DFT results

Within PBE+D3(BJ), trigonal selenium (P3221, No. 154) (uniaxially strained by +1.6% along [11-20]) is found to have an elastic strain energy of 0.344 meV per atom and a uniaxial stress (+ tensile, − compressive) of 0.324 GPa.
Within DFT-PBE, Ga2AlSb3 (Imm2) (+2.4% biaxial strain in the (001) plane) is found to have a largest Ga–ligand distance in the first coordination shell of 2.719 angstrom and a strain perpendicular to the (001) plane of -2.110 %.